First-principles data

Crystal; Symmetry; Method; Result
tetragonal HfRhPdZn; I4̄m2; r²SCAN; "unscreened plasma energy of free electrons 5.00 eV; least unscreened plasma energy over polarisations 2.88 eV; lowest plasmon 14.27 eV; sunlight absorbed by an opaque piece 43 %; daylight through a 10 nm film 27 %; width of hyperbolic range 0.24 eV"
tetragonal YCoB₄; I4/mmm; r²SCAN; "unscreened plasma energy of free electrons 1.81 eV; lowest plasmon 19.79 eV; sunlight absorbed by an opaque piece 51 %; daylight through a 10 nm film 25 %; width of hyperbolic range 0.00 eV; mean interband ε2 from 800 to 2500 nm 21"
tetragonal TaPd₆Te; P4/mmm; r²SCAN; "unscreened plasma energy of free electrons 3.90 eV; least unscreened plasma energy over polarisations 3.73 eV; lowest plasmon 12.10 eV; sunlight absorbed by an opaque piece 44 %; daylight through a 10 nm film 16 %; width of hyperbolic range 0.00 eV"
YNi3; R-3m; r²SCAN; "unscreened plasma energy of free electrons 2.82 eV; least unscreened plasma energy over polarisations 2.57 eV; lowest plasmon 10.35 eV; plasmonic quality −ε1/ε2 at 633 nm 0.27; sunlight absorbed by an opaque piece 36 %; daylight through a 10 nm film 21 %"
cubic MgTaRhIr; F4̄3m; r²SCAN; "unscreened plasma energy of free electrons 4.51 eV; lowest plasmon 16.69 eV; sunlight absorbed by an opaque piece 48 %; daylight through a 10 nm film 30 %; mean interband ε2 from 800 to 2500 nm 27"
PtCu2Zn3; P-3m1; r²SCAN; "unscreened plasma energy of free electrons 7.87 eV; least unscreened plasma energy over polarisations 7.67 eV; lowest plasmon 13.61 eV; plasmonic quality −ε1/ε2 at 633 nm 4.0; sunlight absorbed by an opaque piece 19 %; daylight through a 10 nm film 53 %"
tetragonal Ba₂FeInO₆; P4/mmm; r²SCAN+U; "unscreened plasma energy of free electrons 2.59 eV; least unscreened plasma energy over polarisations 0.95 eV; sunlight absorbed by an opaque piece 68 %; daylight through a 10 nm film 66 %; width of hyperbolic range 0.82 eV; mean interband ε2 from 800 to 2500 nm 5.1"
tetragonal Zn₈Al; I4/mmm; r²SCAN; "unscreened plasma energy of free electrons 10.63 eV; least unscreened plasma energy over polarisations 10.40 eV; lowest plasmon 12.53 eV; plasmonic quality −ε1/ε2 at 633 nm 8.0; sunlight absorbed by an opaque piece 8 %; daylight through a 10 nm film 26 %"